Calculated properties

According to r2SCAN, Ca migration by the vacancy mechanism in RhSi in Pnma (on Si's site, paired with a vacancy of Si, axes b < a < c, rich limits set by the pure elements or spontaneous vacancies, ignoring other compounds) (remark: this method missed its lab check; an upper bound; diffusion in real samples may be far faster) has an activation energy of diffusion with equilibrium vacancies, Rh-rich of 2.09 eV and an activation energy of diffusion with equilibrium vacancies, Si-rich of 3.78 eV. At the r2SCAN level, Ge migration by the vacancy mechanism in Ti2AlC in P63/mmc (on Al's site, paired with a vacancy of Al) (remark: this method missed its lab check; diffusion in real samples may be far faster) shows an activation energy for diffusion including the vacancy formation energy relative to bulk aluminum of 3.81 eV. According to r2SCAN, germanium diffusion via vacancies in trigonal Nb2N (niobium nitride) in No. 162 (at a Nb lattice site with a paired Nb vacancy, rich limits bounded by the pure elements or by spontaneously forming vacancies, no competing compounds included) (remark: this method missed its lab check; diffusion in real samples may be far faster) has an activation energy of diffusion with equilibrium vacancies, Nb-rich of 5.39 eV and an activation energy of diffusion with equilibrium vacancies, N-rich of 3.81 eV. At the RPBE on r2SCAN geometries level, beryllium diffusion via vacancies in tetragonal Ru2Al3 intermetallic in No. 139 (at an Al lattice site with a paired Al vacancy, rich limits bounded by the pure elements or by spontaneously forming vacancies, no competing compounds included) (remark: the same calculation in r2SCAN missed its lab check; diffusion in real samples may be far faster) shows an activation energy of diffusion with equilibrium vacancies, Ru-rich of 2.66 eV and an activation energy of diffusion with equilibrium vacancies, Al-rich of 3.78 eV. At the r2SCAN level, niobium diffusion via vacancies in hexagonal TiB2 (titanium boride) in No. 191 (at a Ti lattice site with a paired Ti vacancy, rich limits bounded by the pure elements or by spontaneously forming vacancies, no competing compounds included) (remark: this method missed its lab check; may not be converged with the cell's size; diffusion in real samples may be far faster) shows an activation energy of diffusion with equilibrium vacancies, Ti-rich of 12.26 eV and an activation energy of diffusion with equilibrium vacancies, B-rich of 8.90 eV. At the r2SCAN level, Ga migration by the vacancy mechanism in TaC in Fm-3m (on C's site, paired with a vacancy of C, rich limits set by the pure elements or spontaneous vacancies, ignoring other compounds) (remark: this method missed its lab check; diffusion in real samples may be far faster) shows an activation energy of diffusion with equilibrium vacancies, Ta-rich of 3.31 eV and an activation energy of diffusion with equilibrium vacancies, C-rich of 3.94 eV. According to RPBE on r2SCAN geometries, rhodium diffusion via vacancies in cubic RuTi intermetallic in No. 221 (Rh_Ti + V_Ti start, lowest-energy pair with Rh on the Ru site, rich limits from the elemental phases or spontaneous vacancy formation, competing phases ignored) (remark: the same calculation in r2SCAN missed its lab check; an upper bound; diffusion in real samples may be far faster) has an activation energy of diffusion with equilibrium vacancies, Ru-rich of 4.26 eV and an activation energy of diffusion with equilibrium vacancies, Ti-rich of 5.74 eV. At the PBEsol on r2SCAN geometries level, Zn migration by the vacancy mechanism in Os in P63/mmc (on Os's site, paired with a vacancy of Os) (remark: the same calculation in r2SCAN missed its lab check on differences between solutes) shows an activation energy of diffusion with equilibrium vacancies of 6.09 eV and an activation energy of diffusion at a fixed vacancy concentration of 2.61 eV.